Computed values

Al2F2MgN2 [F-43m] was studied in PBE, where its mh* (harmonic average over directions) equals 0.751 m₀. Within PET-OMAD-S (machine-learned potential), K2WCl6 [Fm-3m] is found to have a GH of 8.67 GPa, a modulus of elasticity (Hill average) of 22.12 GPa, a C11 of 24.17 GPa, a C12 of 12.53 GPa, a C44 of 11.32 GPa and a Poisson's ratio (Hill) of 0.275.